| crystal | space group | system | theory | result |
|---|---|---|---|---|
| Ge3Si3N8 | Pm | uniaxially strained by +1% along [001] | DFT (PBE) | largest N–ligand distance in the first coordination shell 1.873 Å; average strain perpendicular to the loading direction -0.285 % |
| HfZr2N3 | Immm | biaxial ε∥ = +2%, (100) plane | DFT (r2SCAN) | largest N–ligand distance in the first coordination shell 2.328 Å; relative change in the (100) interplanar spacing -1.324 % |
| Y4Sc3InN8 | P2/m | uniaxially strained by +2% along [001] | DFT (PBEsol) | largest N–ligand distance in the first coordination shell 2.417 Å; average strain perpendicular to the loading direction -0.385 % |
| ZrNb5N6 | Cmmm | under an applied pressure of 9 GPa | DFT (r2SCAN) | largest N–ligand distance in the first coordination shell 2.302 Å; volumetric change -2.781 % |
| HfZrN | Cmmm | uniaxially strained by +2% along [010] | DFT (r2SCAN) | largest N–ligand distance in the first coordination shell 2.315 Å; average strain perpendicular to the loading direction -0.420 % |
| HfSnGeSi3N8 | Pm | at 1.5 GPa | DFT (PBE) | largest N–ligand distance in the first coordination shell 2.065 Å; volumetric change -1.111 % |
| InAl2N3 | Cc | biaxial ε∥ = +0.75%, (010) plane | DFT (PBEsol) | largest N–ligand distance in the first coordination shell 2.175 Å; relative change in the (010) interplanar spacing -0.525 % |
| Hf2Zr2NbC3N2 | Imm2 | biaxial ε∥ = -3%, (100) plane | DFT (r2SCAN) | largest N–ligand distance in the first coordination shell 2.328 Å; relative change in the (100) interplanar spacing 1.761 % |
| α-titanium nitride bromide | Pmmn | uniaxially strained by -1.5% along [001] | PBE+D3(BJ) | largest N–ligand distance in the first coordination shell 2.006 Å; average strain perpendicular to the loading direction 0.090 % |
| In2Ga2N3As | Pm | uniaxially strained by -1.5% along [100] | DFT (PBE) | largest N–ligand distance in the first coordination shell 2.247 Å |
| Y2Sc2AlInN6 | P2/m | biaxial ε∥ = -4.5%, (001) plane | DFT (r2SCAN) | largest N–ligand distance in the first coordination shell 2.336 Å; relative change in the (001) interplanar spacing 2.190 % |
| Ta3Nb3CN5 | Cm | biaxial ε∥ = -0.8%, (001) plane | DFT (PBEsol) | largest N–ligand distance in the first coordination shell 2.222 Å; relative change in the (001) interplanar spacing 0.538 % |